Simulation summary

compound	space group	system	functional	remark	result
wurtzite beryllia	-	N-for-O substitution	DD-RSH-CAM	this method missed its lab check on levels	zero-phonon transition energy for electron capture by the q = 0 defect 7.44 eV; Franck–Condon shift for electron capture at charge 0 1.87 eV; average phonon energy ⟨ħω⟩ for electron trapping at a defect of charge 0 102 meV; HR factor S, lower limit (e⁻ capture, charge state 0) 18.4; classical nonradiative multiphonon (NMP) barrier for electron capture in charge state 0 4.16 eV; luminescence band maximum for radiative capture of an electron by the defect with charge 0 5.57 eV
reaction of adsorbed TiHI3 with adsorbed H to form adsorbed TiI3 and adsorbed H2 on the Al-terminated (110) facet of Al3Ti	-	-	rev-vdW-DF2	the saddle is only one stage's, and another may be higher; DFT didn't follow the whole path	stretched Ti-H bond length in the TS geometry (bond breaking) 2.52 angstrom; forming H–H bond length in the transition state 0.77 angstrom; imaginary frequency of the transition state (magnitude, rigid slab) 268 cm^-1; net adsorbate charge at the transition state from Bader analysis -0.91 e; ΔE_ZPE‡ for the forward reaction -0.03 eV
Si-terminated fluorite CoSi2(111) / MnP-type NiSi(010) junction	-	bottom layer named first, 9:4 surface-cell coincidence, residual strain ≤ 2.3%, close-packed rows at 14° to those of the preceding crystal	RPBE	the same calculation in r2SCAN missed its lab check; an idealized interface	Wad (NiSi on CoSi2) 1.98 J/m^2
copper (Cu)	Fm-3m	Zn_Cu-C_i pair, 108-site supercell, pair separation 2.03 Å, 4 common host neighbors, C coordinated by 5 Cu	r²SCAN	not checked against measurements	pair binding energy (positive when binding is favorable) -0.253 eV
copper adatom on graphene	-	without surface reaction	rev-vdW-DF2	the same calculation in r2SCAN+rVV10 missed its lab check	adatom binding energy Eb, free-atom reference (positive = bound) 0.40 eV
low-density amorphous InGaZnO4 (5.24 g/cm³)	-	Zn atom (neighbours O at 1.87, 1.88 and 1.92 Å; nearest metal In at 3.02 Å; 2.2 Å from the defect) at an O vacancy (charge +2; the missing O was bonded to 1 In, 1 Ga and 1 Zn; nearest metals In at 2.2 Å, Zn at 2.2 Å, Ga at 2.8 Å, Zn at 3.1 Å and In at 3.5 Å)	LAK on r2SCAN geometries	such values missed their lab check; a learned potential made the glass; includes a lasting rearrangement of the glass	⁶⁷Zn quadrupolar coupling constant C_Q 47.8 MHz; asymmetry parameter of the nuclear quadrupole interaction 0.44
polar orthorhombic ZrO2 whose cation sites are 6.25% La and 3.12% Ti, with 1.56% of the O sites vacant to compensate	-	no applied stress, one quasirandom Zr29La2TiO63 supercell, lowest-energy route found for polarity inversion of 32 f.u., path unconstrained	r²SCAN	not checked against measurements	energy barrier to polarisation reversal, ΔEb 12.8 meV per formula unit
(101)-oriented SiO2 in the alpha-cristobalite phase with 4.9 surface F atoms per nm²	-	etch step (*O)SiF3 + CHF3(g) → *OCHF2 + SiF4(g) (CHF3 breaking the last Si-O back bond; once the site has reacted with 2 HF), 1.63 nm² slab model	RPBE//r2SCAN+rVV10	r2SCAN+rVV10 missed its lab check on barriers	intrinsic activation barrier (referenced to the adsorbed reactants) 3.13 eV; energy of the transition state with respect to the infinitely separated reactants 3.28 eV; ΔE‡_rev (adsorbed products → TS) 3.22 eV; overall barrier height (greatest energy of any state above any preceding one, desorption steps included) 3.28 eV